crystal & space group & case & method & remark & result \\
\hline
IrGaGe2 & Cmcm & (110) surface, 10.7 Å film & r²SCAN & - & density of electronic states g(E) within roughly 0.2 eV on either side of the Fermi level 0.251 states/eV per atom \\
monoclinic ordered PtS1.25Te0.75 & Pm & ultrathin sheet, 2 layers & r2SCAN+D3(BJ) & - & average nearest-neighbor distance 2.462 angstrom; distance between the outermost atomic planes 18.92 angstrom; average spacing between neighboring layers 10.63 angstrom \\
Pd7SnP2Te2 & I4/mmm & - & PET-OMat-S (machine-learned potential) & - & bulk modulus B 109 GPa \\
Cu2CaSiTe4 & Fmm2 & - & r²SCAN & - & calculated VBM–CBM gap 1.1 eV \\
tetragonal CoCu2 & I4/mmm & - & PET-OMat-S (machine-learned potential) & - & cell volume per atom 12 Å³ per atom \\
rhombohedral RbYTl2Cl6 & R3 & - & r²SCAN & - & calculated maximum gap around the Fermi energy 4.813 eV; calculated energy separation between the highest filled and lowest empty states 4.813 eV \\
(001)-oriented orthorhombic NbMoSi surface & Pnma & 16.1 Å film & WC & doubtful: it includes the strain energy of another functional's geometry & surface energy per unit area 2.6 J/m2 \\
rhombohedral V2CrGaO6 & R3 & Mn dopant on a vanadium site (Mn_V) (site 1 of 2), 1 in 8 & GGA-PBEsol & - & density of electronic states g(E) within roughly 0.4 eV on either side of the Fermi level 0.422 states/eV per atom; spin polarization near E_F 98.17 %; total spin magnetic moment of the cell 6 μB; max. atomic spin moment m_s 3.503 μB \\
triclinic VGa2Al8 & P-1 & - & GGA-PBEsol & - & bulk modulus B 90 GPa \\
Ti2FeIr2PdAl2 & P-4m2 & neutral Fe-on-Al antisite, 32-atom cell, from the pure elements & MACE-MPA-0 (machine-learned potential) & - & E_f 1.7 eV \\
HgGa4Sb4Se & Cm & Sn substituting for Sb (site 4 of 4), 1 in 12 & HSE & - & substitution energy E_sub 1.0 eV \\
Mg3Cd3Se4Te2 & P1 & neutral Cd vacancy (site 2 of 3), 24-atom cell & r²SCAN & - & average outward breathing displacement of the defect's nearest neighbours -0.018 angstrom; maximum displacement of a host atom from its unrelaxed position 0.150 angstrom \\
cubic Fe13Ge3 & Pm-3m & Sb dopant on a Fe site (Sb_Fe) (site 4 of 4), 1 in 26 & GGA-PBEsol & - & density of electronic states g(E) within roughly 0.4 eV on either side of the Fermi level 0.853 states/eV per atom; spin polarization near E_F -11.95 %; total spin magnetic moment of the cell 49.95 μB; max. atomic spin moment m_s 2.482 μB \\
(010)-oriented tetragonal IrGaAl4 surface & I41/amd & 6.3 Å film & GGA-PBEsol & - & density of electronic states g(E) within roughly 0.2 eV on either side of the Fermi level 0.482 states/eV per atom \\
tetragonal ordered SrGa0.5Al3.5 & P-4m2 & - & r²SCAN & - & density of electronic states g(E) within roughly 0.4 eV on either side of the Fermi level 0.233 states/eV per atom \\
(100)-oriented orthorhombic NiSbAs surface & Pmn21 & 9.3 Å film & MACE-MPA-0 (machine-learned potential) & - & surface energy per unit area 0.9 J/m2 \\
orthorhombic HMnOCl & Cmc21 & neutral vacant O site (Vac_O), 32-atom cell & r²SCAN & - & average outward breathing displacement of the defect's nearest neighbours -1.085 angstrom; maximum displacement of a host atom from its unrelaxed position 1.085 angstrom \\
Ca6AlFeO2 & Fm-3m & - & LDA & doubtful & net magnetization 0.2 μ_B/atom \\
tetragonal Co3Pt2Ni3 & P-4m2 & Zn dopant on a Co site (Zn_Co) (next to 2 Co, 6 Ni and 4 Pt), 1 in 12 & GGA-PBEsol & - & density of electronic states g(E) within roughly 0.4 eV on either side of the Fermi level 1.214 states/eV per atom; spin polarization near E_F -54.98 %; total spin magnetic moment of the cell 30.17 μB; max. atomic spin moment m_s 1.845 μB \\
monoclinic ordered TlBr0.6I0.4 & C2/m & neutral vacant Br site (Vac_Br) (6-fold site), 30-atom cell, from the pure elements & r²SCAN & - & E_f 3.3 eV \\
rhombohedral Ti3InN & R-3m & Cd dopant on a Ti site (Cd_Ti), 1 in 21 & r²SCAN & - & substitution energy E_sub 2.5 eV \\
CaZrV2O8 & I-4m2 & (100) surface, 3.5 Å film & HISS+SOC & - & electron affinity (EA) 3.7 eV \\
Ba2ZrTiO6 & Fm-3m & - & GGA-PBEsol & - & formation energy per atom -3.3 eV atom⁻¹ \\
SnZrS2Se2 & P-1 & - & rev-vdW-DF2 & - & calculated VBM–CBM gap 0.0 eV \\